[GGA-PBEsol] tetragonal Y5RuAg4 [P4/mmm] (remark: without LO-TO splitting): top zone-centre optical mode = 200 cm⁻¹
[LDA] Mn2GeI6 [P-31m] (remark: not the ground state; doubtful): electron effective mass = 1.92 m0
[GGA-PBEsol] MgGa2S2Te2 [P1]: static dielectric constant κ = 10.6
[HSE] monoclinic V5Ru2 [C2/m] (remark: doubtful: it includes the strain energy of another functional's geometry): formation energy = -0.45 eV/atom